Simulation summary

| Formula | Space group | Theory | DOS within ~0.4 eV of EF [states/eV per atom] |
|---|---|---|---|
| GeTe | Fmmm, #69 | HISS | 0.170 |